compound; system; functional; result
gaseous SnClI⁺; doublet, cation of: chloroiodotin; ωB97X-D3(BJ); "Sn Hirshfeld charge 0.74 e; Cl Hirshfeld charge -0.05 e; I Hirshfeld charge 0.31 e; integrated spin density on the Sn atom (Hirshfeld partitioning) 0.00; integrated spin density on the Cl atom (Hirshfeld partitioning) 0.24; integrated spin density on the I atom (Hirshfeld partitioning) 0.76"
gaseous SnFBr2; name: dibromofluorotin; ωB97X-D3(BJ); "Sn Hirshfeld charge 0.53 e; F Hirshfeld charge -0.29 e; Hirshfeld charge q(Br) per atom -0.12 e; integrated spin density on the Sn atom (Hirshfeld partitioning) 0.56; integrated spin density on the F atom (Hirshfeld partitioning) 0.08; Hirshfeld atomic spin population of each Br 0.18"